Compound  Symmetry  Functional  Remark  Highest-frequency Γ mode without LO–TO splitting [cm⁻¹]
Au1 Na3 O1  #221  PBEsol  without LO-TO splitting  369